Simulation summary

Q: What does GGA-PBEsol give for Br4GeK2 [C2/m] (+1% biaxial strain in the (001) plane, other dimensions held)?
A: The minimum optical phonon frequency ω_min at the Γ point (imaginary modes negative) is -36.62 cm⁻¹, the average ε∞ is 4.028 and the n∞ (orientational average) is 2.007.

Task: estimate the r²SCAN result for ordered SrCuP0.5As0.5 [P-6m2].
Answer: cell volume per atom 21.5 Å³/atom

Task: estimate the GGA-PBEsol result for Au2HgSiTe4 [I-42m].
Answer: cell volume per atom 30.2 Å³/atom

Task: estimate the HSE12+SOC result for NNbV [P4/nmm].
Answer: D(E) averaged from about 0.2 eV below to about 0.2 eV above EF 0.285 states/eV per atom

Task: estimate the HSE result for CsHS [P2_1/m] (+1% biaxial strain in the (010) plane, other dimensions held).
Answer: calculated smallest valence-to-conduction band gap at the same k-point 4.212 eV

Task: estimate the r2SCAN+D3(BJ) result for Br2F2Pt [Cmmm].
Answer: G_VRH 17.14 GPa, modulus of elasticity (Hill average) 43.03 GPa and ν_VRH 0.255

Q: What does HSE12s give for L12 Al3Ti?
A: The D(E) averaged from about 0.2 eV below to about 0.2 eV above EF is 0.494 states/eV per atom and the mean carrier speed at the Fermi energy is 5.859 10⁵ m/s.

Q: What does GGA-PBEsol give for ordered Ta0.5Nb1.5Ni [Fmm2]?
A: The heat of formation is -0.20 eV atom⁻¹.